{"formula": "orthorhombic Sc₃Sb₂Se", "sg": "Immm, no. 71", "xc": "r²SCAN+rVV10", "shear modulus [GPa]": 48, "Young's modulus [GPa]": 119}
{"formula": "La2Si2O7", "sg": "C2/m", "xc": "r²SCAN+rVV10", "density [g/cm³]": 4.63, "energy above competing phases [meV/atom]": 77, "cohesive energy [eV/atom]": 6.92, "measured": "La2Si2O7 (type G (pseudo-orthorhombic, P21/n), P21/c): density = 4.61 g/cm³ (powder, 293 K, pycnometer)"}
{"formula": "Zr5RuSb3", "sg": "P63/mcm", "xc": "r²SCAN", "bulk modulus [GPa]": 118}
{"formula": "Pd2InO4", "sg": "I41/a", "case": "neutral O vacancy, O-rich", "xc": "r²SCAN", "defect formation energy [eV]": 2.3}